Zirconium on the aluminum site paired with gallium on the aluminum site (Zr_Al–Ga_Al) in wurtzite AlN (P6₃mc) (charge state 0, total spin 1/2, point group approx. Cs) was studied in DD-PBE0 on HSE06 geometries, where its total spin population on the Al atoms equals 0.16 electrons, its total spin population on the Ga atoms equals 0.01 electrons, its total spin population on the N atoms equals 0.23 electrons and its total spin population on the Zr atoms equals 0.60 electrons.